Computed values

| Formula | Space group | System | Method | Remark | Result |
|---|---|---|---|---|---|
| UBiNa$_{2}$O$_{6}$ | P2$_{1}$/c | - | r2SCAN meta-GGA | - | DOS at E$_{F}$ with SOC 0.41 per eV per atom |
| CuHf$_{2}$Ge$_{4}$(010) surface | Cmcm | top layer Ge, then Hf | r2SCAN meta-GGA | - | outward relaxation of surface Ge atoms relative to the slab center -0.09 Å |
| polar orthorhombic HfO$_{2}$ | Pca2$_{1}$ | La at the Hf position next to Si at the Hf position (LaHf–SiHf) | r2SCAN meta-GGA | some electrons of La_Hf–Si_Hf(-3) may be the host's own | E$_{bind}$ (La$_{Hf}^{-1}$ + Si$_{Hf}^{-2}$ → (La$_{Hf}$-Si$_{Hf}$)$^{-3}$, > 0 is attractive) 0.15 eV |
| In$_{2}$CaP$_{2}$(10$\bar{1}$1) surface | P6$_{3}$/mmc | top layer half a plane of CaIn$_{2}$, then In, from the bulk band edges | r2SCAN meta-GGA | - | electron affinity 2.1 eV |